compound  space group  case  method  remark  theoretical band gap E$_{g}$ [eV]  lab value
MnPtSe4  C2/m  -  LDA  not the ground state  0.00  -
(100)-oriented GeO$_{2}$ surface  Pnma  9.7 Å thick film  HSE06  -  4.59  bulk GeO2 (rutile, P42/mnm): optical gap 5.35 eV (direct-allowed transition)
(100)-oriented W$_{6}$Mo surface  C2/m  9.0 Å thick film  GGA-PBEsol  -  0.00  -
TaSn2Se6  C2/m  sheet, 1 layer  rVV10  -  0.00  -
(11$\bar{2}$0)-oriented ordered Ga$_{0.8}$Al$_{0.2}$P$_{0.6}$As$_{0.4}$ surface  R3m  5.9 Å thick film  GGA-PBEsol  -  0.27  -
Y2IrSi2  C2/m  -  HSE06  -  0.00  -
LaRhAsO  P4/nmm  -  HSE06  -  0.00  -
AgBF5  P4/n  -  GGA-PBEsol  -  0.00  -
(110)-oriented ordered Ta$_{0.6}$Nb$_{0.4}$W surface  P2/m  4.7 Å thick film  HSE06  -  0.00  -
RuCo$_{4}$Al$_{5}$  P4/mmm  -  HSEsol  -  0.00  -
CuAuLi$_{8}$  I4$_{1}$/a  -  HSE06  -  0.00  -
BaAuGa$_{2}$  -  (001) film, around 14 Å in thickness, indices relative to the ordered structure's axes, outermost Ga exchanged for Al  HSE06  -  0.00  -